First-principles data

At the PBE level, the hexagonal WTaN2 (11-20) surface [P-6m2, hexagonal] (4.4 Å thick) shows a mean distance to the nearest neighbour of 2.108 Å, a distance between the film's outermost nuclei of 2.773 Å and a shortest distance between two atoms of 2.069 Å. According to LDA, the (11-20) surface of IrCo [R-3m] (5.2 Å film) has a mean distance to the nearest neighbour of 2.427 Å, a distance between the film's outermost nuclei of 3.628 Å and a shortest distance between two atoms of 2.393 Å. At the PBE level, a (110) surface slab of AlRu (ca. 8 Å thick, outermost aluminum exchanged for tantalum) shows a mean distance to the nearest neighbour of 2.601 Å, a height between the outermost atoms of 6.538 Å and a distance from a replaced site to the nearest atom of the rest of the film of 2.601 Å. At the PBE level, the orthorhombic NiPdSi2 (0 1 0) surface [Pmc21, orthorhombic] (5.9 Å thick) shows a mean distance to the nearest neighbour of 2.354 Å, a distance between the film's outermost nuclei of 4.805 Å and a shortest distance between two atoms of 2.320 Å. At the PBE level, the rhombohedral ZnGeN2 (11-20) surface [R3m, rhombohedral] (8.1 Å thick) shows a mean distance to the nearest neighbour of 1.864 Å, a distance between the film's outermost nuclei of 7.012 Å and a shortest distance between two atoms of 1.755 Å. At the r2SCAN level, the hexagonal ordered Hf0.5Zr0.5N (11-20) surface [P-6m2, hexagonal] (9.4 Å thick) shows a mean distance to the nearest neighbour of 2.170 Å, a distance between the film's outermost nuclei of 7.920 Å and a shortest distance between two atoms of 2.062 Å. At the PBE level, the (0001) surface of hcp Ag [P63/mmc] (9.6 Å film) shows a mean distance to the nearest neighbour of 2.916 Å, a distance between the film's outermost nuclei of 7.121 Å and a shortest distance between two atoms of 2.909 Å. According to r2SCAN, the (0 0 1) surface plane of moganite (SiO2) [C2/c, monoclinic] (3.4 Å thick) has a mean distance to the nearest neighbour of 1.665 Å, a distance between the film's outermost nuclei of 1.925 Å and a shortest distance between two atoms of 1.643 Å. According to rVV10, a sheet of SiP [C2/m] (2 layers) has a mean distance to the nearest neighbour of 2.291 Å, a height between the outermost atoms of 11.51 Å and a mean spacing of the layers of 6.800 Å. At the r2SCAN+D3(BJ) level, a sheet of ZrSSe [C2/m] (1 layer) shows a mean distance to the nearest neighbour of 2.607 Å, a height between the outermost atoms of 3.213 Å, a lattice constant a of 3.736 Å and a lattice constant b of 6.463 Å. At the PBE level, the orthorhombic WHf3O8 (1 0 0) surface [Cmmm, orthorhombic] (3.4 Å thick) shows a mean distance to the nearest neighbour of 1.994 Å, a distance between the film's outermost nuclei of 2.585 Å and a shortest distance between two atoms of 1.929 Å. At the PBEsol level, the orthorhombic CoW2B2 (1 0 0) surface [Immm, orthorhombic] (6.3 Å thick) shows a mean distance to the nearest neighbour of 2.023 Å, a distance between the film's outermost nuclei of 4.668 Å and a shortest distance between two atoms of 1.762 Å. At the PBE level, the (010) surface of CrTiZrN3 [Imm2] (4.4 Å film) shows a mean distance to the nearest neighbour of 2.093 Å, a distance between the film's outermost nuclei of 2.586 Å and a shortest distance between two atoms of 2.033 Å. According to LDA, the AlN (10-10) surface (10.7 Å thick) has a mean distance to the nearest neighbour of 1.830 Å, a distance between the film's outermost nuclei of 8.831 Å and a shortest distance between two atoms of 1.760 Å. At the LDA level, the (100) surface of Li2LuCl5 [I4/m] (4.0 Å film) shows a mean distance to the nearest neighbour of 2.357 Å, a distance between the film's outermost nuclei of 3.031 Å and a shortest distance between two atoms of 2.217 Å. According to PBEsol, the monoclinic NiAs2 (0 0 1) surface [C2/c, monoclinic] (5.2 Å thick) has a mean distance to the nearest neighbour of 2.340 Å, a distance between the film's outermost nuclei of 4.155 Å and a shortest distance between two atoms of 2.263 Å. According to PBEsol, the monoclinic Ti2HfN3 (0 1 0) surface [C2/c, monoclinic] (4.6 Å thick) has a mean distance to the nearest neighbour of 2.082 Å, a distance between the film's outermost nuclei of 2.980 Å and a shortest distance between two atoms of 2.006 Å. According to PBEsol, the orthorhombic NiGe (0 1 0) surface [Pnma, orthorhombic] (6.9 Å thick) has a mean distance to the nearest neighbour of 2.321 Å, a distance between the film's outermost nuclei of 5.227 Å and a shortest distance between two atoms of 2.308 Å. At the PBEsol level, the (110) surface of TiVSi4 [F222] (8.1 Å film) shows a mean distance to the nearest neighbour of 2.460 Å, a distance between the film's outermost nuclei of 7.054 Å and a shortest distance between two atoms of 2.405 Å. According to PBEsol, the zincblende BP (1 1 0) surface [F-43m, cubic] (19.2 Å thick) has a mean distance to the nearest neighbour of 1.940 Å, a distance between the film's outermost nuclei of 17.85 Å and a shortest distance between two atoms of 1.888 Å. According to PBE, the hexagonal NbC (10-10) surface [P63/mmc, hexagonal] (6.4 Å thick) has a mean distance to the nearest neighbour of 2.095 Å, a distance between the film's outermost nuclei of 4.364 Å and a shortest distance between two atoms of 2.063 Å. According to PBEsol, the monoclinic LiAsSe2 (1 1 0) surface [C2/m, monoclinic] (16.3 Å thick) has a mean distance to the nearest neighbour of 2.468 Å, a distance between the film's outermost nuclei of 13.88 Å and a shortest distance between two atoms of 2.338 Å. According to PBE+D3(BJ), a two-dimensional structure of monoclinic SnTaS2Se2 [P2/m, monoclinic] (1 ML) has a mean distance to the nearest neighbour of 2.557 Å, a height between the outermost atoms of 3.233 Å, a lattice constant a of 3.552 Å and a lattice constant b of 6.648 Å. At the PBE level, the (0 0 1) surface plane of TiO2(B) [C2/m, monoclinic] (12.7 Å thick) shows a mean distance to the nearest neighbour of 1.867 Å, a distance between the film's outermost nuclei of 11.02 Å and a shortest distance between two atoms of 1.791 Å. According to PBEsol, a two-dimensional structure of MoWTe3Se has a mean distance to the nearest neighbour of 2.634 Å, a height between the outermost atoms of 3.929 Å, a lattice constant a of 3.362 Å, a lattice constant b of 6.238 Å, a mean distance from Te to its 3 nearest neighbours of 2.766 Å and a mean distance from Se to its 3 nearest neighbours of 2.509 Å. According to PBEsol, the trigonal Al2InN2As (11-20) surface [P3m1, trigonal] (7.0 Å thick) has a mean distance to the nearest neighbour of 1.989 Å, a distance between the film's outermost nuclei of 6.571 Å and a shortest distance between two atoms of 1.823 Å. According to PBE, the (111) surface of fluorite CdF2 [Fm-3m] (9.5 Å film) has a mean distance to the nearest neighbour of 2.374 Å, a distance between the film's outermost nuclei of 7.934 Å and a shortest distance between two atoms of 2.373 Å. According to PBE, the cubic CoScTe (1 1 0) surface [F-43m, cubic] (6.4 Å thick) has a mean distance to the nearest neighbour of 2.522 Å, a distance between the film's outermost nuclei of 4.546 Å and a shortest distance between two atoms of 2.423 Å. At the PBEsol level, the (11-20) surface of Al2AsSb [R3m] (6.3 Å film) shows a mean distance to the nearest neighbour of 2.505 Å, a distance between the film's outermost nuclei of 4.919 Å and a shortest distance between two atoms of 2.432 Å. At the LDA level, the CsCl-type RhMn (1 1 0) surface (16.7 Å thick) shows a mean distance to the nearest neighbour of 2.523 Å, a distance between the film's outermost nuclei of 14.73 Å and a shortest distance between two atoms of 2.440 Å. At the PBE level, a (0001) surface slab of GaP (ca. 13 Å thick, outermost gallium exchanged for boron) shows a mean distance to the nearest neighbour of 2.263 Å, a height between the outermost atoms of 8.575 Å and a distance from a replaced site to the nearest atom of the rest of the film of 2.242 Å. At the PBE level, the monoclinic ZrO2 (0 1 0) surface (7.9 Å thick) shows a mean distance to the nearest neighbour of 2.026 Å, a distance between the film's outermost nuclei of 6.836 Å and a shortest distance between two atoms of 1.931 Å.